Computed values

* SnSi4CGe4 (P1): PET-MAD-S 1.6 (machine-learned potential) formation energy 0.12 eV per atom
* Ba7SrGe4As8 (P1): DFT-r2SCAN formation energy -1.09 eV per atom
* OsBaF6 (R-3): SevenNet-l3i5+D3(BJ) (machine-learned potential) formation energy -2.64 eV per atom
* InZnRhIr (P-43m): DFT-PBEsol formation energy -0.26 eV per atom
* B5P2AsSb2 (C2): DFT-PBEsol formation energy 0.01 eV per atom
* NiRh2Ta (I4/mmm): mBEEF (remark: doubtful: it includes the strain energy of another functional's geometry) formation energy -0.46 eV per atom
* Ti2HfZr3Ge2P (Amm2): DFT-PBEsol formation energy -0.98 eV per atom
* Pt2Cu2RuTa (Imm2): DFT-r2SCAN formation energy -0.13 eV per atom